First-principles data

r²SCAN gives substitutional F at the O site in low-density amorphous InGaZnO$_4$ (ρ = 5.24 g/cm³) (at an O site with original Zn–O bonds of 2.02 and 2.04 Å and In–O bonds of 2.22 and 2.23 Å, E$_F$ at the CBM, referenced to ½F$_2$ and ½O$_2$) (remark: a learned potential made the glass; not checked against measurements; one site in one model; in a larger cell the conduction band may take its electrons) an energy required to form the defect in charge state -1 of 0.28 eV.
transition-state theory on HSE06-D3(BJ)//r2SCAN+rVV10 gives the reaction MoOF3* + H2 → MoHOF2* + HF on amorphous SiO$_2$ at 4.1 OH per nm² with surface O-MoOF$_3$* formed via O-H* + MoOF$_4$ → O-MoOF$_3$* + HF (1.45 nm² supercell, gas pressure 10 Pa) (remark: not checked against measurements; one patch of a glass that a learned potential made; the slab has a lower form) a log10(net TOF / s⁻¹) at 150 °C, without competing reactions of -18.1, a log10(net TOF / s⁻¹) at 250 °C, without competing reactions of -14.2, a log10(net TOF / s⁻¹) at 350 °C, without competing reactions of -11.5 and a log10(net TOF / s⁻¹) at 450 °C, without competing reactions of -9.6.